| Formula | Space group | Case | Functional | Computed band gap [eV] |
|---|---|---|---|---|
| TiVN2 | C2/m, No. 12 | +1.5% uniaxial strain along [001] | LAK | 0.0 |